First-principles data

| crystal | system | functional | remark | result |
|---|---|---|---|---|
| slab of Si(110) whose top-layer atoms are each capped with one H | etch step (*Si)(*SiH)2SiF + H2O(g) → (*SiH)2SiF(OH) + *SiH (H2O breaking the Si-Si back bond), cell area 1.25 nm² | HSE06-D3(BJ)//r²SCAN+rVV10 with a CCSD(T) cluster correction | not checked against measurements | initial-state adsorption energy Ead (negative for binding) -0.20 eV; relative energy of the product (separated reactants = 0) -0.53 eV |
| hydroxylated m-HfO2(-111), OH_t = 2.3 nm⁻² and OH_br = 2.3 nm⁻² (t = terminal, br = bridging) | reaction O-H* + WF6 → O-WF5* + HF (first ligand exchange), 1.31 nm² supercell | HSE06-D3(BJ)//r²SCAN+rVV10 | not checked against measurements; other bonds change too | pre-reaction adsorption energy, negative when bound -2.61 eV; reaction energy ΔE, separated reactants → separated products -2.30 eV; E(adsorbed products) − E(separated reactants), before desorption -2.14 eV |